Within r²SCAN molecular dynamics, the recoil ejection of SiF from the surface of initially bare Si(100), with buckled dimers (p(2×2)), then modified (added HF: 1.7 per nm²) (kick along the outward normal to the group SiF as a whole, which has 3 Si-Si bonds to the surface and whose Si lies 1.50 Å below the highest atom, 1.18 nm² cell at 0 K, one trajectory after a recoil of 8.453 eV) is found to have a normal kinetic energy of SiF at 8.8 fs of 7.51 eV, a normal kinetic energy of SiF at 19.3 fs of 5.30 eV, a normal kinetic energy of SiF at 31.3 fs of 3.49 eV, a normal kinetic energy of SiF at 44.8 fs of 2.68 eV, a normal kinetic energy of SiF at 61.3 fs of 2.06 eV and a normal kinetic energy of SiF at 79.3 fs of 1.50 eV.